Co(AsF6)2 (P-1) by r2SCAN+U+rVV10 => elastic constant C24 0.4 GPa, elastic constant C25 1.2 GPa, elastic constant C26 1.4 GPa, elastic constant C34 -0.5 GPa, elastic constant C35 -3.3 GPa, elastic constant C36 3.1 GPa
GaAuTe₂ (Ibam) by r2SCAN+rVV10 => reflectivity (450 nm) 41 %, reflectivity (550 nm) 38 %, reflectivity (633 nm) 37 %, reflectivity (650 nm) 37 %
Sr₂CsIO₆ (R3) by r²SCAN => in-plane (ab) hole effective mass 7.2 m₀
Ca₂CmSbO₆ (Pc) by r²SCAN => magnitude of the Cm spin magnetic moment with spin-orbit coupling 6.20 μB, total spin moment M_spin with spin–orbit coupling (SOC) 6.84 μB per formula unit